Cu<sub>7</sub>Zn [Fm-3m] by r2SCAN -> formation energy per atom -0.04 eV per atom
InGaNAs [Pmn2<sub>1</sub>] by PET-MAD-S 1.6 (machine-learned potential) -> formation energy per atom -0.25 eV per atom